Computed values

Compound, Space group, Case, Method, Result, experiment
NaLuSn, F4̄3m, -, r²SCAN, net magnetization 0.00 μ_B/atom, -
Pd₃UO₆, P3̄m1, temperature: 300, "Boltzmann equation in PET-OMat, on a structure that the potential relaxed and DFT didn't", "mean LTC at 300 K (phonon Boltzmann equation, machine-learned force field) 13.79 W/m·K; largest eigenvalue of the κ_l tensor at 300 K (MLIP + BTE) 15.14 W/m·K; lattice thermal conductivity along the least conductive direction at 300 K (BTE, machine-learned potential) 11.09 W/m·K; lattice thermal conductivity anisotropy ratio κ_max/κ_min at 300 K (BTE, machine-learned potential) 1.37; orientation-averaged phonon thermal conductivity at 300 K excluding phonon-isotope scattering (BTE with MLIP force constants) 14.15 W/m·K; mean relative phonon linewidth at 300 K (BTE, machine-learning potential) 0.9 %", -
CuGaTe₂, C222, -, r²SCAN, calculated bandgap energy 0.54 eV, "CuGaTe2 (chalcopyrite, I-42d): band gap 1.18 eV"
TiBCl, P-3m1, -, r²SCAN+rVV10, formation enthalpy -1.49 eV per atom, -
Y₂Ni₂Al, Immm, -, r²SCAN, "RMS Fermi velocity v_F,rms 4.29 10⁵ m/s", -
LuAlO3, Pnma, -, r²SCAN, shear modulus 128 GPa; Young modulus 323 GPa, -
Ti₃SnC₂, P3̄m1, -, r²SCAN, volume 13.4 Å³ per atom, -
Ag(NH3)Br, P21/m, -, the Bethe-Salpeter equation (on r²SCAN's bands), total oscillator strength density of the lowest-lying bright exciton 0.50 per nm³; exciton singlet–triplet splitting 429.1 meV; Bethe-Salpeter binding energy E_b of the first singlet exciton 0.548 eV; first bright exciton energy above S_1 65 meV, -